{"compound": "α-quartz SiO2", "space_group": "P3221", "system": "Hf on Si's site next to interstitial O, charge +2, spin 1, about C1 symmetry, nucleus: O with 1 O at 1.22 Å, part of the defect and with the most spin", "method": "HSE", "p-projected spin magnetization within the atom's PAW sphere [electrons]": 1.002}
{"compound": "Cl-doped cubic SrTiO₃ (Pm-3m) with 1.23% of the O sites substituted (6.2×10²⁰ cm⁻³)", "system": "neutral dopants in a periodic supercell, undoped r2SCAN lattice parameters, without SOC", "method": "TASK on r2SCAN geometries", "remark": "not checked against measurements; forms that distort the whole host were lower", "Fermi energy measured from the bottom of the conduction band for rigid filling of the undoped host bands with as many electrons [eV]": 0.102, "DOS at the Fermi level in the rigid-band approximation (undoped host, same electron density) [per eV per cm³]": 1e+22}
{"compound": "m-HfO₂", "system": "tin–fluorine complex (Sn(Hf)–F(O)), charge 0, spin 1/2, on the O site with 3 Hf at a mean 2.08 Å, about C1 symmetry, nucleus: O with 2 Hf at 2.04 to 2.06 Å and 1 Sn at 2.15 Å, 2.15 Å from the atom with the most spin", "method": "HSE", "remark": "this charge is never the stable one", "p-projected spin magnetization within the atom's PAW sphere [electrons]": 0.042}
{"compound": "3C-SiC", "system": "hydrogen–oxygen complex (Hᵢ–O(C)), 3C polytype, charge +1, C2v symmetry", "method": "RPBE at r2SCAN's lattice", "mean H–Si distance over 2 neighbors of the defect H atom in a 90-site cell with one k-point [angstrom]": 1.618, "mean O–Si distance over 2 neighbors of the defect O atom in a 90-site cell with one k-point [angstrom]": 1.746}
{"compound": "wurtzite GaN", "system": "phosphorus–iron complex (P(N)–Fe(Ga)), charge 0, spin 5/2, about C3v symmetry, nucleus: Ga with 3 N at 1.93 to 1.94 Å and 1 P at 2.22 Å, 3.69 Å from the atom with the most spin, mean of 3 alike", "method": "HSE", "⁶⁹Ga nuclear quadrupole coupling eQV_zz/h [MHz]": 2.48, "η_EFG": 0.78, "N↑ − N↓ in the atom's Voronoi cell [electrons]": 0.020, "s-projected spin magnetization within the atom's PAW sphere [electrons]": 0.001, "p-projected spin magnetization within the atom's PAW sphere [electrons]": 0.008, "d-projected spin magnetization within the atom's PAW sphere [electrons]": 0.004}
{"compound": "MoS₂", "system": "recoil event initiated on the sulfur sublattice, 2H phase, CN = 3 (Mo), 150-atom supercell, T = 0 K, r2SCAN+rVV10 lattice parameters, v₀ ∥ [-1 0.24 0.76 0.03], 38° from a bond axis, miss distance 0.9 Å to the S atom 3.0 Å ahead, single MD trajectory, 18.8 eV PKA", "method": "r2SCAN molecular dynamics", "displacement of the primary knock-on atom from its lattice site at 39.61 fs [angstrom]": 2.64, "displacement of the primary knock-on atom from its lattice site at 58.82 fs [angstrom]": 3.42, "displacement of the primary knock-on atom from its lattice site at 91.04 fs [angstrom]": 3.87, "displacement of the primary knock-on atom from its lattice site at 134.41 fs [angstrom]": 3.69, "displacement of the primary knock-on atom from its lattice site at 200.41 fs [angstrom]": 4.20, "displacement of the primary knock-on atom from its lattice site at 295.38 fs [angstrom]": 5.25}
{"compound": "F-covered bixbyite Y₂O₃(111) with 3.1 F atoms per nm²", "system": "top Y atom (originally bonded to 3 O and 3 F) carrying 2 NMe2 (the surface has 2 F fewer), 1.94 nm² surface cell", "method": "r2SCAN+rVV10", "remark": "a state may be metastable", "q_Bader(Y) [e]": 2.19, "summed ligand Bader charge [e]": -1.53, "outward shift of the Y atom [angstrom]": 0.12, "shortest surface bond of the Y atom [angstrom]": 2.17, "number of surface bonds retained by the Y atom": 4}
{"compound": "a-InGaZnO (In:Ga:Zn = 2:3:1)", "system": "Zn atom (neighbours O at 1.92, 1.95, 2.15 and 2.44 Å; H at 1.65 Å; nearest metal In at 3.03 Å; 1.65 Å from the defect) at interstitial H (charge -1; as H on metal; nearest metals Zn at 1.6 Å, Ga at 1.7 Å, Ga at 3.2 Å, Ga at 3.5 Å and Zn at 3.6 Å)", "method": "LAK on r2SCAN geometries", "remark": "such values missed their lab check; a learned potential made the glass; usually not the lowest form at this charge; the sign means little, as η is near 1", "nuclear quadrupole coupling constant C_Q of ⁶⁷Zn [MHz]": 27.0, "quadrupolar asymmetry": 0.92}
{"compound": "amorphous In-Zn oxide (In:Zn = 5:1)", "system": "O atom (bonded to 4 In; 2.58 Å from the defect) at an O vacancy holding one H (charge +1; as H on metal; the missing O was bonded to 4 In; nearest metals In at 2.0 Å, In at 2.4 Å, In at 2.4 Å, In at 2.9 Å and In at 3.4 Å)", "method": "LAK on r2SCAN geometries", "remark": "such values missed their lab check; a learned potential made the glass", "nuclear quadrupole coupling constant C_Q of ¹⁷O [MHz]": 0.76}
{"compound": "α-Bi₂Se₃", "system": "zirconium substituting for bismuth, optimal growth conditions for doping, Zr at -3.26 eV and Bi at 0 eV on a chemical-potential scale where the pure elements are 0", "method": "r2SCAN+rVV10 with HSE06 band edges + a hydrogenic model with r2SCAN's band mass", "remark": "not checked against measurements", "formation energy (charge 0, Fermi level at VBM) [eV]": 0.47}
{"compound": "the reaction SiI2N(C(CH3)(NCH3))(CH3)* → SiIN(C(CH3)(NCH3))(CH3)* + I* on Ni/Si-terminated NiSi(010) (axes b < a < c)", "method": "optB88-vdW//rev-vdW-DF2", "remark": "not checked against measurements", "energy of reaction with all species adsorbed separately [eV]": -0.54}
{"compound": "Si₂H₆* → SiH₃SiH₂* + H* on Mo(321) already carrying 5.4 × 10¹⁴ Si adatoms/cm²", "system": "surface cell area 1.11 nm²", "method": "rev-vdW-DF2", "remark": "this method missed its lab check on clean surfaces' barriers; a bond is so stretched that an adsorbate may be little more than its pieces", "E_a of the reverse step, with the products adsorbed apart as the reference [eV]": 0.86}
{"compound": "β-Si₃N₄", "space_group": "No. 176", "system": "phosphorus–magnesium complex (P(Si)–Mg(Si)), charge 0, spin 1/2, about C1 symmetry, nucleus: N with 1 P at 1.69 Å and 2 Si at 1.78 Å, 2.9 Å from the atom with the most spin", "method": "DD-PBE0 on HSE06 geometries", "isotropic ¹⁴N hfcc [MHz]": 3.03, "nitrogen-14 anisotropic hyperfine parameter (A∥ − a)/2 [MHz]": 2.52, "¹⁴N NQCC [MHz]": -2.68, "N↑ − N↓ in the atom's Voronoi cell [electrons]": 0.041}
{"compound": "Zn-Zr co-doped wurtzite AlN with 8.33% Zn and 8.33% Zr on the cation sites", "system": "(0001) film under +1% biaxial strain, one quasirandom Al₄₀Zn₄Zr₄N₄₈ supercell, lowest of the unconstrained polarization-reversal paths found, 48 f.u. reversed", "method": "r²SCAN", "remark": "not checked against measurements", "energy barrier to polarisation reversal, ΔE_b [meV per formula unit]": 78.0}
{"compound": "zircon (ZrSiO₄)", "system": "beryllium substituting for zirconium", "method": "HSE", "remark": "a charge may not be stable", "most positive stable charge [e]": 3}
{"compound": "rutile GeO₂", "space_group": "No. 136", "system": "platinum substituting for germanium", "method": "r2SCAN with HSE06 band edges", "remark": "spin-orbit coupling matters here, and is left out; less sure for a partly filled d or f shell; the host's gap may be too narrow", "transition level ε(+1/0) measured from the VBM [eV]": 0.98, "transition level ε(+1/0) measured down from the CBM [eV]": 2.78}
{"compound": "MoO₂* → MoO* + O* on Si-terminated Mo₃Si(110) with 14.8 Si/nm² preadsorbed", "system": "surface cell area 1.35 nm²", "method": "RPBE//rev-vdW-DF2", "remark": "the surface itself rearranges; a ligand has nearly left the adsorbed molecule; the layer has a lower arrangement that the search missed; the saddle has no imaginary mode on a rigid slab; a lower path, on which other bonds change too, may exist; the barrier may be too low, as DFT didn't follow the whole path", "intrinsic activation energy of the surface step, from the adsorbed reactant [eV]": 0.28}
{"compound": "gaseous InMe3(thf)", "system": "name: trimethyl(tetrahydrofuran)indium", "method": "binary-encounter-Bethe (BEB) theory on G0W0 levels//ωB97X-D3(BJ)", "remark": "not checked against measurements", "electron-impact ionization rate constant (Maxwellian EEDF, T_e = 2 eV) [m³/s]": 8.1e-16, "electron-impact ionization rate constant (Maxwellian EEDF, T_e = 3 eV) [m³/s]": 6e-15, "electron-impact ionization rate constant (Maxwellian EEDF, T_e = 5 eV) [m³/s]": 3.7e-14, "electron-impact ionization rate constant (Maxwellian EEDF, T_e = 10 eV) [m³/s]": 1.9e-13}
{"compound": "β-Ga2O3 (C2/m) with P on 1.67% of the Ga sites (6.3×10²⁰ cm⁻³)", "system": "periodic array of neutral dopants, site beside 4 O, at the undoped r2SCAN lattice, site symmetry m, no spin-orbit coupling", "method": "r²SCAN", "remark": "the same calculation in HSE06 missed its lab check", "theoretical doping-induced change in the separation of the host-like conduction and valence band edges [eV]": -0.048}
{"compound": "F on O's site in amorphous Ga-Zn oxide (Ga:Zn = 5:1)", "system": "at an O site originally bonded to Ga at 1.81 Å, Ga at 1.84 Å, Zn at 2.08 Å", "method": "HSE", "remark": "a learned potential made the glass; not checked against measurements; one site in one model", "Fermi level, counted upwards from the conduction band minimum, at which the ion takes two electrons and parts into a neutral O vacancy and a distant ion (charge +1) [eV]": -0.32}
{"compound": "reaction MoH2Cp2* + H* → MoHCp2* + H2* on Mo/Si-terminated tetragonal MoSi2(110)", "method": "rev-vdW-DF2", "remark": "this method puts whole depositions too far uphill", "energy of reaction with all species adsorbed separately [eV]": 0.19}
{"compound": "ZB GaAs", "system": "vacancy–selenium complex (V(As)–Se(As)), N↑ − N↓ equivalent to 0 μB at q = 0 and 1 μB at q = -1", "method": "HISS", "remark": "one charge is never the lowest (negative U); the same atoms are lower as another defect; it has rearranged away from the named sites", "mass-weighted lattice relaxation ΔQ between the 0 and -1 charge states [amu^½ Å]": 18.40, "maximum ionic displacement between the 0 and -1 charge states [angstrom]": 1.89}
{"compound": "m-HfO₂ (space group P21/c) with substitutional Y at 6.25% of cation sites and H at 3.12% of anion sites", "system": "0 GPa, Hf₃₀Y₂O₆₂H₂ quasirandom supercell, single configuration", "method": "r2SCAN+rVV10", "density [g/cc]": 9.792, "effective IR-active phonon frequency [cm-1]": 353}
{"compound": "second transition state in the aqueous cleavage of the Si-N bond of Si(OH)F2-NHSiH3 (a cluster model of silicon nitride) by F⁻ with NH4⁺", "system": "3 further explicit waters, etchant at 1 mol/L, its parts already together, associative path; at this point: 2 H transfers", "method": "B3LYP-D4/C-PCM", "silicon–nitrogen separation along the bond to the leaving group [angstrom]": 1.804, "magnitude of the imaginary wavenumber [cm-1]": 939}